Calculated properties

With revPBE, we obtain for a L12 PtFe₃(111) slab (space group No. 221) (t_film = 4.2 Å) (remark: doubtful: it includes the strain energy of another functional's geometry) a surface energy γ of 1.88 J m-2.
Calculations on monoclinic titanium iridium bromide TiIrBr₆ (space group No. 15) with rev-vdW-DF2 yield a maximum atom-resolved spin moment of 0.841 μB.
Calculations on a neutral H interstitial in MnS (space group R-3m) (28-atom cell) with DFT (LDA) yield a total spin magnetic moment of the cell of 1 μB and a maximum atom-resolved spin moment of 3.978 μB.
Calculations on Sb substituting for Ge in Zn2SnGeN4 (space group Pc) (1 in 4) with DFT (LDA) (remark: doubtful: it includes the strain energy of another functional's geometry) yield a substitution energy of 2.57 eV.
With DFT (LDA), we obtain for trigonal Nb₂Ta₂BC (space group No. 164) a density of states N(E) averaged over approximately E_F ± 0.2 eV of 0.636 states/eV per atom.
With DFT (r2SCAN), we obtain for an orthorhombic intermetallic NbW(010) slab (space group No. 65) (t_film = 15.9 Å) a calculated band-gap energy of 0.00 eV.
Calculations on neutral interstitial N (Nᵢ) in theta-tantalum(III) nitride (periodic cell with 36 atoms) with DFT (LDA) yield a density of states N(E) averaged over approximately E_F ± 0.4 eV of 0.137 states/eV per atom.
Calculations on the (100) surface of Hf2Mo2CN (space group Cmmm) (10.4 Å film) with DFT-PBEsol yield a WF of 3.76 eV.
With DFT-PBEsol, we obtain for rhombohedral Sn₂SbCl (space group No. 166) a lattice parameter a of 4.424 angstrom and a c-axis lattice parameter of 20.45 angstrom.
Calculations on a rhombohedral tin germanide SnGe₃(112̄0) slab (space group No. 160) (H-capped slab of thickness 8.3 Å) with DFT-PBE yield a calculated band-gap energy of 0.78 eV.
With DFT-PBEsol, we obtain for InAlO2 (space group P63/mmc) a lattice parameter a of 2.905 angstrom and a c-axis lattice parameter of 12.88 angstrom.
Calculations on a tetragonal intermetallic TaRuNiAl(110) slab (space group No. 99) (t_film = 4.3 Å) with DFT-PBEsol yield a WF of 4.58 eV.
Calculations on K3AgSe2O8 (space group P-3m1) with DFT-PBE yield a mean atomic volume of 17.3 Å³ per atom.
Calculations on orthorhombic SnTiGe₄Si₂O₁₆ (space group No. 25) with DFT (LDA) yield a hole conductivity effective mass (directional harmonic mean) of 1.364 m₀.
With DFT (r2SCAN), we obtain for a trigonal barium silver sulfide BaAg₂S₂(101̄1) slab (space group No. 164) (t_film = 13.5 Å) a valence band maximum below the vacuum level of 4.97 eV.
With MEAM (force field), we obtain for tetragonal intermetallic Mn₂FeNi (space group No. 99) a mean atomic volume of 12.0 Å³ per atom.